Computed values

formula; case; method; remark; result
amorphous Ga-Zn oxide (Ga:Zn = 2:1); O atom (bonded to 2 Ga and 2 Zn at 1.87 to 2.23 Å), defect-free, quenched sample 7; LAK on r²SCAN geometries; "such values missed their lab check; a learned potential made the glass"; quadrupole coupling C_Q of ¹⁷O -3.56 MHz
InGaZnO₄ in a low-density amorphous state at 5.24 g/cm³; "O atom (bonded to 1 In, 1 Ga and 1 Zn; 3.48 Å from the defect) at an O vacancy holding one H (charge -1; as H on metal; the missing O was bonded to 1 In, 1 Ga and 1 Zn; nearest metals Ga at 1.5 Å, Zn at 1.7 Å, In at 2.3 Å, Zn at 3.0 Å and Zn at 3.3 Å)"; HSE06 on r²SCAN geometries; "such values missed their lab check; a learned potential made the glass; it may ionize in a larger cell; metals trap two of the electrons, and in HSE06 such forms are almost never as stable as charge +1"; quadrupole coupling C_Q of ¹⁷O 4.85 MHz
amorphous InGaZnO_x (In/Ga/Zn molar ratio 2/3/1); "O atom (bonded to 2 In and 1 Ga; 3.55 Å from the defect) at interstitial H (charge -1; as H on metal; nearest metals Ga at 1.6 Å, In at 2.0 Å, Zn at 3.0 Å, Ga at 3.1 Å and In at 3.5 Å)"; r2SCAN; "such values missed their lab check; a learned potential made the glass; usually not the lowest form at this charge; includes a lasting rearrangement of the glass"; "quadrupole coupling C_Q of ¹⁷O 5.19 MHz; field-gradient asymmetry η 0.26"
amorphous form of Ga₂O₃; "O atom (bonded to 3 Ga; 2.83 Å from the defect) at an O vacancy with one H 2.9 Å away (charge -1; as H on metal; the missing O was bonded to 3 Ga; the metals nearest to the vacant site are Ga at 1.3 Å, Ga at 1.6 Å, Ga at 2.6 Å, Ga at 3.5 Å and Ga at 3.5 Å)"; r2SCAN; "such values missed their lab check; a learned potential made the glass; metals trap two of the electrons"; "quadrupole coupling C_Q of ¹⁷O 5.40 MHz; field-gradient asymmetry η 0.23"
amorphous Ga-Zn oxide (Ga:Zn = 1:1); O atom (bonded to 2 Ga and 2 Zn at 1.89 to 2.14 Å), defect-free, quenched sample 7; LAK on r²SCAN geometries; "such values missed their lab check; a learned potential made the glass"; quadrupole coupling C_Q of ¹⁷O -3.28 MHz
amorphous InGaZnO_x (In/Ga/Zn molar ratio 1/3/2); "O atom (bonded to 2 Ga and 1 Zn; 3.59 Å from the defect) at interstitial H (charge -1; as a hydroxyl; nearest metals Ga at 2.4 Å, Ga at 2.7 Å, Ga at 2.7 Å, In at 2.7 Å and In at 2.8 Å)"; HSE06 on r²SCAN geometries; "such values missed their lab check; a learned potential made the glass; metals trap two of the electrons, and in HSE06 such forms are almost never as stable as charge +1"; quadrupole coupling C_Q of ¹⁷O 5.43 MHz
amorphous oxide of In and Zn in the atomic ratio 1:1; "O atom (bonded to 2 In and 2 Zn; 3.32 Å from the defect) at an O vacancy (charge +2; the missing O was bonded to 4 In; nearest metals In at 1.7 Å, In at 2.5 Å, In at 2.7 Å, In at 2.7 Å and Zn at 3.5 Å)"; HSE06 on r²SCAN geometries; "such values missed their lab check; a learned potential made the glass; the structure isn't a minimum in HSE06"; quadrupole coupling C_Q of ¹⁷O -4.22 MHz
amorphous InGaZnO_x (In/Ga/Zn molar ratio 3/2/1); "O atom (of a hydroxyl; neighbours Ga at 2.02 Å (which has 5 O), In at 2.16 Å (5 O), In at 2.27 Å (6 O); H at 0.996 Å; 1.0 Å from the defect) at an O vacancy holding two H (charge +2; as one H on metal and a hydroxyl; the missing O was bonded to 2 In, 1 Ga and 1 Zn; nearest metals Zn at 1.8 Å, Ga at 1.9 Å, In at 2.8 Å, In at 2.8 Å and In at 3.2 Å)"; LAK on r²SCAN geometries; "such values missed their lab check; a learned potential made the glass"; "quadrupole coupling C_Q of ¹⁷O -4.80 MHz; field-gradient asymmetry η 0.57"
amorphous oxide of In and Ga in the atomic ratio 1:1; "O atom (bonded to 2 In and 1 Ga; 2.78 Å from the defect) at an O vacancy holding two H (charge +2; as one H on metal and a hydroxyl; the missing O was bonded to 2 In and 1 Ga; nearest metals Ga at 1.8 Å, In at 2.3 Å, In at 2.9 Å, In at 3.7 Å and Ga at 3.7 Å)"; r2SCAN; "such values missed their lab check; a learned potential made the glass"; "quadrupole coupling C_Q of ¹⁷O 6.01 MHz; field-gradient asymmetry η 0.42"
amorphous oxide of In and Ga in the atomic ratio 1:2; "O atom (bonded to 3 Ga; 2.98 Å from the defect) at interstitial H (charge +1; as a hydroxyl; nearest metals Ga at 2.6 Å, Ga at 2.6 Å, Ga at 2.7 Å, Ga at 3.1 Å and In at 3.3 Å)"; LAK on r²SCAN geometries; "such values missed their lab check; a learned potential made the glass; includes a lasting rearrangement of the glass"; quadrupole coupling C_Q of ¹⁷O 5.83 MHz
amorphous InGaZnO_x (In/Ga/Zn molar ratio 5/1/6); "O atom (bonded to 1 In and 3 Zn; 2.86 Å from the defect) at an O vacancy with one H 2.4 Å away (charge -1; as H on metal; the missing O was bonded to 1 In and 2 Zn; the metals nearest to the vacant site are Zn at 1.5 Å, Zn at 1.6 Å, In at 2.4 Å, Zn at 2.8 Å and Zn at 2.9 Å)"; r2SCAN; "such values missed their lab check; a learned potential made the glass; it may ionize in a larger cell; metals trap two of the electrons, and in HSE06 such forms are almost never as stable as charge +1"; "quadrupole coupling C_Q of ¹⁷O 0.85 MHz; field-gradient asymmetry η 0.81"
amorphous oxide of In and Zn in the atomic ratio 2:1; "O atom (bonded to 1 In and 3 Zn; to 2 In and 3 Zn without the defect; 2.81 Å from the defect) at an O vacancy (charge +2; the missing O was bonded to 1 In and 3 Zn; nearest metals Zn at 1.8 Å, Zn at 2.0 Å, In at 2.7 Å, Zn at 2.7 Å and In at 3.3 Å)"; LAK on r²SCAN geometries; "such values missed their lab check; a learned potential made the glass"; quadrupole coupling C_Q of ¹⁷O 2.18 MHz
amorphous InGaZnO_x (In/Ga/Zn molar ratio 10/1/1); "O atom (bonded to 4 In; 3.10 Å from the defect) at interstitial H (charge -1; as H on metal; nearest metals In at 1.7 Å, In at 2.0 Å, In at 3.1 Å, In at 3.5 Å and Ga at 3.7 Å)"; r2SCAN; "such values missed their lab check; a learned potential made the glass; usually not the lowest form at this charge; the sign means little, as η is near 1"; "quadrupole coupling C_Q of ¹⁷O 1.25 MHz; field-gradient asymmetry η 0.97"
amorphous oxide of Ga and Zn in the atomic ratio 1:2; "O atom (bonded to 1 Ga and 2 Zn; 2.95 Å from the defect) at an O vacancy (charge 0; the missing O was bonded to 1 Ga and 2 Zn; nearest metals Zn at 1.6 Å, Zn at 1.6 Å, Ga at 1.6 Å, Zn at 3.3 Å and Zn at 3.4 Å)"; HSE06 on r²SCAN geometries; "such values missed their lab check; a learned potential made the glass; the sign means little, as η is near 1"; quadrupole coupling C_Q of ¹⁷O 4.60 MHz
amorphous Ga-Zn oxide (Ga:Zn = 1:5); "O atom (bonded to 1 Ga and 3 Zn; 2.92 Å from the defect) at an O vacancy (charge 0; the missing O was bonded to 1 Ga and 3 Zn; nearest metals Zn at 1.4 Å, Zn at 1.8 Å, Zn at 1.9 Å, Ga at 3.0 Å and Zn at 3.4 Å)"; LAK on r²SCAN geometries; "such values missed their lab check; a learned potential made the glass; includes a lasting rearrangement of the glass"; quadrupole coupling C_Q of ¹⁷O -4.15 MHz
amorphous oxide of In and Ga in the atomic ratio 1:5; O atom (bonded to 1 In and 2 Ga at 1.85 to 2.15 Å), defect-free, quenched sample 7; LAK on r²SCAN geometries; "such values missed their lab check; a learned potential made the glass"; quadrupole coupling C_Q of ¹⁷O 3.92 MHz
amorphous oxide of In and Zn in the atomic ratio 1:2; "O atom (bonded to 1 In and 3 Zn; to 4 Zn without the defect; 2.11 Å from the defect) at an O vacancy (charge +2; the missing O was bonded to 1 In and 3 Zn; nearest metals Zn at 1.6 Å, Zn at 2.2 Å, Zn at 2.2 Å, In at 3.2 Å and In at 3.3 Å)"; LAK on r²SCAN geometries; "such values missed their lab check; a learned potential made the glass; includes a lasting rearrangement of the glass"; quadrupole coupling C_Q of ¹⁷O 1.92 MHz
amorphous form of In₂O₃; "O atom (bonded to 4 In; 3.27 Å from the defect) at interstitial H (charge -1; as a hydroxyl; nearest metals In at 2.6 Å, In at 2.7 Å, In at 2.7 Å, In at 2.9 Å and In at 2.9 Å)"; LAK on r²SCAN geometries; "such values missed their lab check; a learned potential made the glass; metals trap two of the electrons, and in HSE06 such forms are almost never as stable as charge +1; includes a lasting rearrangement of the glass"; quadrupole coupling C_Q of ¹⁷O -3.51 MHz
amorphous InGaZnO_x (In/Ga/Zn molar ratio 2/1/2); O atom (bonded to 2 In and 1 Ga at 1.85 to 2.25 Å), defect-free, quenched sample 7; LAK on r²SCAN geometries; "such values missed their lab check; a learned potential made the glass"; quadrupole coupling C_Q of ¹⁷O 4.28 MHz
amorphous InGaZnO_x (In/Ga/Zn molar ratio 1/2/1); "O atom (bonded to 1 In, 2 Ga and 1 Zn; 3.53 Å from the defect) at an O vacancy (charge +2; the missing O was bonded to 2 Ga and 1 Zn; nearest metals Ga at 1.9 Å, Zn at 2.3 Å, Ga at 2.6 Å, Zn at 3.2 Å and Zn at 3.2 Å)"; HSE06 on r²SCAN geometries; "such values missed their lab check; a learned potential made the glass"; quadrupole coupling C_Q of ¹⁷O 3.84 MHz
amorphous In-Ga-Zn oxide (In:Ga:Zn = 1:3:6); "O atom (bonded to 2 Ga; to 2 Ga and 1 Zn without the defect; 1.68 Å from the defect) at interstitial H (charge -1; as a hydroxyl; nearest metals Zn at 2.4 Å, Zn at 2.4 Å, Ga at 2.6 Å, In at 2.7 Å and Ga at 3.0 Å)"; LAK on r²SCAN geometries; "such values missed their lab check; a learned potential made the glass; metals trap two of the electrons, and in HSE06 such forms are almost never as stable as charge +1; includes a lasting rearrangement of the glass"; quadrupole coupling C_Q of ¹⁷O -4.52 MHz
amorphous InGaZnO_x (In/Ga/Zn molar ratio 1/1/4); "O atom (bonded to 1 Ga and 2 Zn; 1.69 Å from the defect) at interstitial H (charge +1; as a hydroxyl; nearest metals Zn at 2.4 Å, Ga at 2.4 Å, Zn at 2.6 Å, In at 2.7 Å and Ga at 2.8 Å)"; LAK on r²SCAN geometries; "such values missed their lab check; a learned potential made the glass; includes a lasting rearrangement of the glass; the sign means little, as η is near 1"; quadrupole coupling C_Q of ¹⁷O -3.19 MHz
amorphous oxide of In and Ga in the atomic ratio 2:1; "O atom (bonded to 2 In and 1 Ga; 3.43 Å from the defect) at interstitial H (charge +1; as a hydroxyl; nearest metals In at 2.5 Å, In at 2.6 Å, Ga at 2.6 Å, In at 3.0 Å and In at 3.3 Å)"; LAK on r²SCAN geometries; "such values missed their lab check; a learned potential made the glass"; quadrupole coupling C_Q of ¹⁷O 4.96 MHz
amorphous InGaZnO_x (In/Ga/Zn molar ratio 2/1/1); "O atom (bonded to 2 In and 1 Ga; 2.23 Å from the defect) at an O vacancy (charge +2; the missing O was bonded to 3 In and 1 Ga; nearest metals In at 2.2 Å, In at 2.3 Å, Ga at 2.4 Å, In at 2.5 Å and In at 3.3 Å)"; HSE06 on r²SCAN geometries; "such values missed their lab check; a learned potential made the glass"; quadrupole coupling C_Q of ¹⁷O 5.80 MHz
amorphous InGaZnO_x (In/Ga/Zn molar ratio 4/1/1); "O atom (bonded to 3 In and 1 Zn; 3.29 Å from the defect) at an O vacancy with one H 2.5 Å away (charge -1; as H on metal; the missing O was bonded to 4 In; the metals nearest to the vacant site are In at 1.9 Å, In at 2.0 Å, In at 2.0 Å, In at 2.4 Å and In at 3.7 Å)"; r2SCAN; "such values missed their lab check; a learned potential made the glass; the structure isn't a minimum in HSE06; it may ionize in a larger cell; metals trap two of the electrons, and in HSE06 such forms are almost never as stable as charge +1; includes a lasting rearrangement of the glass"; "quadrupole coupling C_Q of ¹⁷O 3.01 MHz; field-gradient asymmetry η 0.42"
amorphous In-Ga-Zn oxide (In:Ga:Zn = 1:4:1); "O atom (bonded to 1 In and 3 Ga; 2.77 Å from the defect) at an O vacancy holding two H (charge +2; as one H on metal and a hydroxyl; the missing O was bonded to 3 Ga and 1 Zn; nearest metals Ga at 1.8 Å, Ga at 2.0 Å, Ga at 2.4 Å, Zn at 2.7 Å and Ga at 3.5 Å)"; HSE06 on r²SCAN geometries; "such values missed their lab check; a learned potential made the glass"; quadrupole coupling C_Q of ¹⁷O 3.86 MHz
amorphous InGaZnO_x (In/Ga/Zn molar ratio 3/1/1); "O atom (bonded to 3 In and 1 Ga; 3.80 Å from the defect) at interstitial H (charge -1; as H on metal; nearest metals Zn at 1.6 Å, In at 2.0 Å, In at 2.7 Å, Ga at 3.1 Å and In at 3.4 Å)"; LAK on r²SCAN geometries; "such values missed their lab check; a learned potential made the glass; usually not the lowest form at this charge"; quadrupole coupling C_Q of ¹⁷O 2.12 MHz
amorphous oxide of Ga and Zn in the atomic ratio 5:1; "O atom (bonded to 2 Ga and 1 Zn; 3.63 Å from the defect) at an O vacancy holding one H (charge +1; as H on metal; the missing O was bonded to 2 Ga and 1 Zn; nearest metals Ga at 1.7 Å, Zn at 2.0 Å, Ga at 2.5 Å, Ga at 2.8 Å and Ga at 3.2 Å)"; LAK on r²SCAN geometries; "such values missed their lab check; a learned potential made the glass"; quadrupole coupling C_Q of ¹⁷O -4.10 MHz
amorphous oxide of In and Zn in the atomic ratio 5:1; "O atom (bonded to 2 In and 1 Zn; to 3 In and 1 Zn without the defect; 3.50 Å from the defect) at an O vacancy holding one H (charge +1; as H on metal; the missing O was bonded to 4 In; nearest metals In at 2.0 Å, In at 2.4 Å, In at 2.5 Å, In at 2.7 Å and Zn at 3.1 Å)"; r2SCAN; "such values missed their lab check; a learned potential made the glass; the sign means little, as η is near 1"; "quadrupole coupling C_Q of ¹⁷O 3.62 MHz; field-gradient asymmetry η 0.91"
amorphous InGaZnO_x (In/Ga/Zn molar ratio 2/1/3); O atom (bonded to 3 In at 2.05 to 2.10 Å), defect-free, quenched sample 7; LAK on r²SCAN geometries; "such values missed their lab check; a learned potential made the glass"; quadrupole coupling C_Q of ¹⁷O 5.13 MHz
amorphous oxide of In and Zn in the atomic ratio 1:5; O atom (bonded to 1 In and 3 Zn at 1.99 to 2.19 Å), defect-free, quenched sample 3; LAK on r²SCAN geometries; "such values missed their lab check; a learned potential made the glass"; quadrupole coupling C_Q of ¹⁷O -2.76 MHz